First-principles data

Task: estimate the PBEsol result for ScY2AlN4 (P2/m).
Answer: volume 12.1 Å³/atom

Q: What does PET-MAD-S 1.6 (machine-learned potential) give for LuSc₂InN (P4/mmm, #123)?
A: The volume is 18.6 Å³/atom.

Q: What does SG4 give for Ta₅Pt (P2/m, #10)?
A: The volume is 17.2 Å³/atom.

Q: What does PBEsol give for ordered MgS₀.₅Se₀.₅ (R3̄m, #166) (+0.5% biaxial strain parallel to (0001))?
A: The volume is 18.9 Å³/atom.